Simulation summary

## amorphous Ga-Zn-O with Ga:Zn = 1:2, Zn atom (bonded to 3 O and 1 H; to 4 O without the defect; 1.76 Å from the defect) at interstitial H (charge -1; as H on metal; nearest metals Zn at 1.7 Å, Zn at 1.8 Å, Zn at 2.7 Å, Zn at 3.0 Å and Zn at 3.3 Å)
LAK on r²SCAN geometries results
remark: such values missed their lab check; a learned potential made the glass; usually not the lowest form at this charge; includes a lasting rearrangement of the glass
quadrupole coupling C_Q of ⁶⁷Zn: 13.6 MHz